DFT results

According to r²SCAN, the (101) tetragonal P4SiSnZn2 surface (I-4) has a surface energy γ of 0.90 J/m^2.